Task: estimate the HSE06 ΔSCF on r²SCAN+rVV10 geometries result for a surface Y atom (bonded to 5 O and F, and to Cl of the adsorbate; 1.4 Å below the adsorbate-free surface's top heavy atom; one of 2 alike) beside reacted MoO2Cl2 (split into ClMoO2 (on O and Y) and Cl (on Y)) on fluorinated bixbyite Y2O3(111) surface (3.1 bridging F/nm²) (θ = 0.52 nm⁻²) (remark: its lab check passed, but had no case like this; its calibration, in a metal, may not carry over; other products may be lower; less sure for a transition metal in a compound).
Answer: Y 3d5/2 binding energy (referenced to the vacuum level of the adsorbate-free surface, calibrated to one measured line) 161.70 eV